First-principles data

crystal; system; method; remark; E_a of defect diffusion in charge state +1, 100–400 °C [eV]; log D_0 (base 10, D_0 in cm²/s) from the Arrhenius relation D = D_0 exp(-E_a/kT), q = +1, 100 to 400 °C
interstitial H in amorphous InGaZnO4 (cooled at 3 K/ps); 168-atom sample no. 6; HSE06 + transition-state theory with r2SCAN prefactors; "a learned potential made the glass; the activation energy is too high, to judge by measurements"; 1.30; -1.6